1. c-In2O3, Bi_{In} center, In site surrounded by 6 O atoms averaging 2.19 Å away, m_tot(q = +1) = 1 μB, m_tot(q = 0) = 0 μB: HISS + one-dimensional multiphonon theory with HSE06 coupling (remark: the host also self-traps holes; such values missed their lab check badly, and real capture can be far faster) direct multiphonon capture cross-section at 300 K (hole capture at charge 0) 2.3e-21 cm²